compound, space group, case, method, remark, result
Ta₂Ni₃S₈, "Pbam, orthorhombic", Ti incorporated on the Ta sublattice, r2SCAN with HSE06 band edges, -, transition level above valence band (0/-1) 0.21 eV; transition level below conduction band (0/-1) 0.88 eV
Ba₂Si₃O₈, "P2₁, monoclinic", "Al incorporated on the Si sublattice, Wyckoff position 2a at (0.47, 0.53, 0.81), chemical potentials most favourable to the defect", r2SCAN with HSE06 band edges, -, formation energy with Fermi level at valence band top (charge +1) 2.81 eV; formation energy with Fermi level at valence band top (charge 0) 2.23 eV; formation energy with Fermi level at valence band top (charge -1) 3.46 eV
ordered Ba₀.₅Ca₀.₅O, "Pnma, orthorhombic", "N incorporated on the O sublattice, 4c site (0.22, 0.25, 0.48)", r2SCAN with HSE06 band edges, -, zero phonon line (hole capture at charge -1) 2.14 eV; relaxation energy (hole capture at charge -1) 0.72 eV; mean phonon energy (hole capture at charge -1) 46 meV; lower bound on the Huang Rhys factor (hole capture at charge -1) 15.4; classical barrier to nonradiative capture (hole capture at charge -1) 0.71 eV; emission peak if radiative (hole capture at charge -1) 1.42 eV
AsPO₅, "P2₁2₁2₁, orthorhombic", "neutral As vacancy, As-rich conditions", r²SCAN, -, formation energy 10.44 eV
Cu₂OsBr₆, "R3̄, rhombohedral", -, r2SCAN+rVV10, -, nearest neighbours (Cu–Br) 2.35 Å; nearest neighbours (Os–Br) 2.49 Å
BaSrNb₄O₁₂ (001) surface, "P4/mmm, tetragonal", a half layer of SrO₂ termination above Nb₂O₄, r²SCAN, -, outer atoms move out from slab middle (Sr) -0.11 Å; outer atoms move out from slab middle (O) 0.07 Å
orthorhombic SiS₂ (010) surface, "Ibam, orthorhombic", "S termination above Si, from the bulk band edges", HSE, -, ionization potential 6.87 eV
MgS, -, "S vacancy migration, rock-salt, q = +2", RPA+ on HSE06's orbitals, not checked against measurements, "migration barrier (one hop, over the shortest distance, 3.68 Å) 1.85 eV"